Simulation summary

Within r2SCAN+rVV10, a polar o-phase (Pca21) HfO2 (111) film with 5 layers of metal ions and vacuum on both sides (c as the polar axis, 2 surface oxygen exchanged one-for-one for NH on each side per 45 Å² cell) (remark: not checked against measurements) is found to have a spacing between cation layers 1 and 2 (counted from the polarization's positive face) of 2.947 Å, a spacing between cation layers 2 and 3 (counted from the polarization's positive face) of 2.954 Å, a spacing between cation layers 3 and 4 (counted from the polarization's positive face) of 2.923 Å and a spacing between cation layers 4 and 5 (counted from the polarization's positive face) of 2.933 Å.